DFT results

Calculations on Ge2Si [P-3m1] with LDA yield a calculated bandgap energy of 0.40 eV.
With PBEsol, we obtain for SiP2O7 (silicon pyrophosphate) [P63/m] ((0001) in-plane biaxial strain of -1%) a harmonic mean of the directional hole effective masses of 1.862 m₀, an energy relative to the unstrained structure of 1.462 meV per atom and an average in-plane normal stress (+ tensile, − compressive) of -1.485 GPa.
With PBEsol, we obtain for ordered NiGe0.5Si0.5 [P21/m] (uniaxial strain ε = -1.2% along [100]) a V/N of 12.4 Å³/atom.
Calculations on CdHgZnS3 [Imm2] (+4.5% shear deformation between [001] and [100]) with PBE yield an electron band mass of 0.08 m₀.
With HSE06@PBE, we obtain for a 2D form of GaS (gallium(II) sulfide) (+0.75% in-plane uniaxial strain perpendicular to the shortest lattice vector) an E_vac − E_VBM of 6.78 eV.
Calculations on ordered Na0.5Li0.5S [P3m1] ((0001) in-plane biaxial strain of +1%) with PBEsol+D3 yield an energy relative to the unstrained structure of 0.984 meV per atom and an average in-plane normal stress (+ tensile, − compressive) of 0.829 GPa.
Calculations on Ti2MoNbRu4 [Pmmm] (-3.6% biaxial strain in the (100) plane) with PBE yield a calculated bandgap energy of 0.00 eV.
With revTPSS, we obtain for HgBa2CuO4 [P4/mmm] (remark: doubtful: it includes the strain energy of another functional's geometry) an enthalpy of formation of -1.60 eV/atom.
Calculations on ordered W0.75Mo0.25O3 [Pmm2] (uniaxial strain ε = +2.4% along [010]) with PET-OMAD-S (machine-learned potential) yield a V/N of 14.0 Å³/atom.
With TPSS, we obtain for Fe3TlTe3 [P63/m] a density of states within about 0.4 eV of the Fermi energy of 0.604 states/eV per atom, a spin polarization ratio near the Fermi energy of 39.46 % and a maximum spin magnetic moment on a single atom of 2.128 μ_B.
With PBE, we obtain for Mg4Zn3O7 [Imm2] ((010) in-plane biaxial strain of +3%) a calculated bandgap energy of 1.78 eV.
Calculations on Mg3S2Se [R3] with PET-MAD-S 1.6+D3(BJ) (machine-learned potential) yield a V/N of 23.5 Å³/atom.